Simulation summary

G-Pr₂Si₂O₇ by r²SCAN => avg. Bader vol. (Pr) 17.4 Å3, avg. Bader vol. (Si) 2.8 Å3, avg. Bader vol. (O) 16.1 Å3
Zr2Pd2Cu2InAl (P-4m2) by r²SCAN => Cu quadrupolar coupling magnitude 5.37 MHz, Cu NQR frequency ν_NQR (highest line) 2.80 MHz, Vzz at the In nucleus 0.29 ×10²¹ V/m², asymmetry parameter η of the In EFG tensor 0.00, In quadrupolar coupling magnitude 5.35 MHz, In NQR frequency ν_NQR (highest line) 0.892 MHz
ZrCoSn (P-62m) by r²SCAN => average imaginary part of the interband relative permittivity (800–2500 nm) 22
monoclinic C₄H₆O₇Sr (P2₁) by r²SCAN+rVV10 => conduction-band effective mass 7.90 m_0
tetragonal In₃Au₄Ba₂Sb (P4̄m2) by r²SCAN => abs. cross section per particle volume (small sphere in water, 400–700 nm) 23 μm²/μm³, abs. cross section per particle volume (small sphere in water, 700–1350 nm) 5.0 μm²/μm³
Eu2Ge (Pnma) by r²SCAN => logarithmic volume derivative of the magnetic moment -0.01, K 31.9 GPa
cubic Zn₂AuSc (Fm3̄m) by r²SCAN => D(EF) with spin-orbit interaction 0.27 per eV per atom
monoclinic In₂HgCl₂ (P2₁/m) by HSE06 => calculated electronic band gap Eg with SOC included 0.00 eV
Pb2ThCl8 (Cm) by r²SCAN shifted to the HSE06 gap+SOC => static refractive index n(0) 2.08, ion-clamped dielectric constant 4.33, refractive index at 589 nm 2.16, zero-frequency electronic birefringence Δn(0) 0.195, refractive-index anisotropy at 589 nm 0.223, νd 19
rhombohedral Sn₃Sr₁₄As₁₂ (R3) by r²SCAN+rVV10 => ⟨q_Bader⟩(Sr) 1.40 e, ⟨q_Bader⟩(Sn) 0.34 e, ⟨q_Bader⟩(As) -1.72 e
ErRe2 (P63/mmc) by r²SCAN (remark: metallic, and in good metals electrons carry most of the heat) => bulk-to-shear modulus ratio 3.69, longitudinal speed of sound 4.29 km/s, shear sound velocity 1.92 km/s, Debye velocity 2.16 km/s, T_Debye 245 K, κ_min 0.65 W/(m·K)
Cs2CuNiCl6 (I4/mmm) by r²SCAN+U+rVV10 => effective mass of electrons in the (001) plane 2.6 m_0, electron effective mass along the c axis 27 m_0